* cubic RuCoCuAl (F-43m): OFR2 density of states within about 0.4 eV of the Fermi level 1.085 states/eV per atom, spin polarisation near the Fermi level -39.75 %, largest spin moment on one atom 1.092 μB
* orthorhombic AgInHfS4 (Imma), neutral Ag antisite on the Hf site, 56-site supercell: DFT-PBEsol (remark: doubtful) net spin moment of the cell 0.212 μB, largest spin moment on one atom 0.032 μB
* tetragonal RbClF (I4/mmm), (110) facet, film 8.4 angstroms in thickness: DFT-PBEsol surface energy 0.12 J/m²
* orthorhombic Cu3AsS4 (Pmn21), Sn substitutional on Cu (site 2 of 2), site fraction 1/12: DFT-PBEsol substitution energy 0.87 eV
* hexagonal dinickel germanide (P63/mmc), Au substitutional on Ni (14-fold site), site fraction 1/24: MACE-MPA-0 (machine-learned potential) substitution energy 1.06 eV
* Ba2AuO2Cl (R-3m), I substituting for Cl, 1 in 7: BEEF-vdW (remark: doubtful: it includes the strain energy of another functional's geometry) substitution energy 1.22 eV
* orthorhombic Cs2PdSb2 (Cmcm): hybrid DFT (HSE06) calculated smallest direct gap 1.528 eV
* Hf2ZrW3C6 (C2/m), neutral W vacancy (site 2 of 2), 24-atom cell, from the pure elements: DFT (r2SCAN) formation energy 3.63 eV